{"compound": "amorphous SiO2 with a surface OH concentration of 4.1 × 10¹⁴ cm⁻²", "system": "etch step (*O)2SiF2 + ClF3(g) → (*O)SiF3 + *OClF2 (ClF3 breaking the Si-O back bond; once the site has reacted with 1 HF), Si site, starting coordination 2 F (1.57, 1.58 Å) + 2 O (1.60, 1.61 Å), rupture of the 1.61 Å bond, lateral cell area 1.45 nm²", "method": "rev-vdW-DF2//r2SCAN+rVV10", "remark": "r2SCAN+rVV10 missed its lab check on barriers; a higher saddle may lie on the way; a lower path may exist; one patch of a glass that a learned potential made; one site of one small amorphous model; the surface is metastable, as it has a lower form", "activation barrier (from the adsorbed state) [eV]": 0.64, "transition-state energy (relative to the separated reactants) [eV]": -0.05, "reverse barrier [eV]": 0.65, "overall barrier (largest rise from any state to a later one) [eV]": 0.64}
{"compound": "H-terminated Si(111) (one H per surface Si atom)", "system": "etch step (*Si)3Si• + C2F6(g) → (*Si)3SiF + CF3(CF2)(g) (the dangling bond taking F from C2F6), periodic slab with a lateral area of 1.15 nm²", "method": "HSE06-D3(BJ)//r2SCAN+rVV10 with a ωB97M-V cluster correction", "remark": "r2SCAN+rVV10 missed its lab check on barriers; semilocal DFT tends to lower or remove radicals' barriers", "activation barrier (from the adsorbed state) [eV]": 1.43, "transition-state energy (relative to the separated reactants) [eV]": 1.28, "reverse barrier (from the adsorbed products) [eV]": 1.91, "overall barrier (largest rise from any state to a later one, desorption included) [eV]": 1.43}
{"compound": "β-Si3N4(0001) surface with 6.0 NH2/nm² and 6.0 NH/nm²", "system": "reaction Cr(CO)6 → Cr(CO)5* + CO (neutral ligand's displacement), 1.50 nm² slab cell", "method": "rev-vdW-DF2//r2SCAN+rVV10", "remark": "not checked against measurements", "activation barrier (from the adsorbed state) [eV]": 1.57, "transition-state energy (relative to the separated reactants) [eV]": 1.24, "reverse barrier (from the adsorbed products) [eV]": 0.87, "overall barrier (largest rise from any state to a later one, desorption included) [eV]": 1.57}
{"compound": "Ge(111) with one H on each top Ge atom", "system": "etch step (*Ge)3GeBr + HF(g) → (*Ge)2GeBrF + *GeH (HF breaking the Ge-Ge back bond), lateral cell area of 1.25 nm²", "method": "r2SCAN+rVV10", "remark": "this method missed its lab check on barriers", "activation barrier (from the adsorbed state) [eV]": 2.23, "transition-state energy (relative to the separated reactants) [eV]": 1.94, "reverse barrier [eV]": 1.36}
{"compound": "a-Al2O3 with 7.2 F atoms/nm²", "system": "etch step HCl(g) → Cl (on 1 Al) + H (on 1 O), with the surface's O-Al and O-Al parted (HCl splitting its H-Cl bond, starting over Al and O), periodic slab with a lateral area of 1.11 nm²", "method": "r2SCAN+rVV10", "remark": "not checked against measurements; a lower path may exist; a surface atom is also pulled from its site; one patch of a glass that a learned potential made; the surface is metastable, as it has a lower form", "activation barrier (from the adsorbed state) [eV]": 0.40, "transition-state energy (relative to the separated reactants) [eV]": -0.28, "reverse barrier [eV]": 0.87}